Simulation summary

Within PBEsol, a neutral Hg-on-Ti antisite in Ti2HgBr4 [C2/m] (28-atom cell) is found to have a net μ_spin per cell of 0.000 μB. A selenium-for-chlorine substitution in Cl6Cs2NaU [Fm-3m] (with 16.7% selenium) was studied in r2SCAN, where its net μ_spin per cell equals 2 μB and its largest atomic spin magnetic moment equals 1.943 μB. Within r2SCAN, a (100)-oriented surface of Te3Ti2 [C2/m] (6.0-Å-thick slab) is found to have a mean nearest-neighbour (NN) spacing of 2.737 Å, a slab thickness d between the centres of the outermost atoms of 3.733 Å and a minimum nearest-neighbour distance of 2.679 Å. CSiTi3 [Pnma] was studied in PET-OMAD-S (machine-learned potential), where its VRH shear modulus G equals 103.7 GPa, its Hill-averaged Young's modulus equals 252.7 GPa, its Poisson's ratio from the Hill-averaged bulk and shear moduli equals 0.218, its polycrystalline longitudinal sound velocity equals 7.887 km s⁻¹, its speed of sound (shear waves, polycrystal) equals 4.736 km s⁻¹ and its θD^el equals 660.1 K. The (110) surface of Zr2NbRh [P4/mmm] (7.0 Å film) was studied in r2SCAN+SOC, where its workfunction equals 4.18 eV. Within B3PW91, BaCrF6In [P3m1] is found to have a calculated largest eigenvalue gap in the neighborhood of the Fermi level of 4.329 eV, a calculated energy gap between occupied and unoccupied states of 4.329 eV and a largest atomic spin magnetic moment of 2.846 μB. Within rev-vdW-DF2, Ag3Hf3HgMg2Ti3 [Cmm2] (remark: doubtful: it includes the strain energy of another functional's geometry) is found to have a ΔH_mix relative to MgHfTiAg (P4mm) and HgHfTiAg (P4mm) of -23.74 meV atom⁻¹. LuSi (lutetium monosilicide) [P2_1/m] was studied in HSE06, where its calculated band gap Eg equals 0.00 eV. Experimentally, LuSi (Cmcm) has a band gap of 0 eV (metallic, no gap). Within WC, a (010)-oriented surface of ordered Cd0.8Hg0.2Te [Cm] (9.2-Å-thick slab) (remark: doubtful: it includes the strain energy of another functional's geometry) is found to have a surface energy σ of 0.27 J m-2. Within r2SCAN, a neutral Se-on-Si antisite in Y8Si3Te3Se [R-3m] (30-atom cell, from the pure elements) is found to have a formation energy E_f of -2.25 eV. A (11-20)-oriented surface of Cl6CsSnY [P312] (10.8-Å-thick slab) was studied in PBEsol, where its E_vac − E_VBM equals 6.45 eV. Within v2-sregTM, AlAu8 [C2/m] is found to have an electronic DOS in a window of about ±0.4 eV centered on the Fermi energy of 0.303 states/eV per atom.